{"compound": "Zr3CoAl2C", "space_group": "Fd-3m", "method": "DFT (r2SCAN)", "bulk modulus [GPa]": 160}
{"compound": "MoNi6Au", "space_group": "P4/mmm", "method": "DFT (r2SCAN)", "plasma frequency [eV]": 2.96, "rms Fermi velocity [×10⁵ m/s]": 3.04, "resistivity times mean free path [×10⁻¹⁶ Ω m²]": 18.8, "lowest plasma frequency [eV]": 1.76, "highest plasma frequency [eV]": 3.40, "resistivity times mean free path along best axis [×10⁻¹⁶ Ω m²]": 14.3}
{"compound": "BaFe(PO4)2", "space_group": "C2/m", "method": "r2SCAN+U", "bulk modulus [GPa]": 59}
{"compound": "CeRhSb", "space_group": "Pnma", "method": "DFT (r2SCAN)", "states at the Fermi level per eV per atom of its element (Ce 5d)": 0.40, "states at the Fermi level per eV per atom of its element (Ce 4f)": 1.52, "states at the Fermi level per eV per atom of its element (Rh 4d)": 0.52, "states at the Fermi level per eV per atom of its element (Sb 5s)": 0.020, "states at the Fermi level per eV per atom of its element (Sb 5p)": 0.37}
{"compound": "InSb2Te", "space_group": "P4/mmm", "method": "r2SCAN+rVV10", "reflectance (450 nm) [%]": 71, "reflectance (550 nm) [%]": 67, "reflectance (633 nm) [%]": 72, "reflectance (650 nm) [%]": 71}
{"compound": "Sc2HfTe4", "space_group": "C2/m", "method": "r2SCAN+rVV10", "shear modulus [GPa]": 34.3, "Young's modulus [GPa]": 85.6, "Poisson ratio": 0.25, "density [g/cm³]": 6.64, "hydrostatic bulk modulus [GPa]": 55.9, "universal anisotropy index": 0.65}
{"compound": "Y4Pt2In5", "space_group": "P2/m", "method": "DFT (r2SCAN)", "mean Bader charge (Y) [e]": 1.65, "mean Bader charge (Pt) [e]": -1.74, "mean Bader charge (In) [e]": -0.62}
{"compound": "Y3Ag4Ge4", "space_group": "Immm", "method": "DFT (r2SCAN)", "nearest neighbours (Ag–Ge) [Å]": 2.59, "nearest neighbours (Y–Ge) [Å]": 3.11}
{"compound": "Ag2PtBr4", "space_group": "Cmce", "method": "r2SCAN+rVV10", "mean Bader charge (Ag) [e]": 0.52, "mean Bader charge (Pt) [e]": 0.34, "mean Bader charge (Br) [e]": -0.35}
{"compound": "BaMg4", "space_group": "I4/mmm", "method": "DFT (r2SCAN)", "mean Bader basin volume (Ba) [Å³]": 31.8, "mean Bader basin volume (Mg) [Å³]": 29.6}
{"compound": "CsFeInF6", "space_group": "C2", "method": "r2SCAN+U shifted to the HSE06 gap", "onset of direct absorption at 1 per μm [eV]": 6.04, "calculated onset above band gap [eV]": 3.22, "onset of direct absorption at 10 per μm [eV]": 7.57, "direct absorption at 589 nm [per μm]": 0.00, "efficiency of an ideal solar cell 0.5 μm thick by direct absorption [%]": 0.3}
{"compound": "NiSO4·H2O", "space_group": "C2/c", "method": "r2SCAN+U", "elastic constant (C11) [GPa]": 165, "elastic constant (C12) [GPa]": 71.0, "elastic constant (C13) [GPa]": 40.2, "elastic constant (C22) [GPa]": 99.4, "elastic constant (C23) [GPa]": 34.8, "elastic constant (C33) [GPa]": 99.2}